Computed values

| Compound | Symmetry | Functional | Remark | Mixing energy relative to NbPtPd$_4$ and NbPtAg$_4$ in the Cmmm structure [meV/atom] |
|---|---|---|---|---|
| Nb2Pt2Ag3Pd5 | Cm | SCAN+rVV10 | doubtful: it includes the strain energy of another functional's geometry | -42.21 |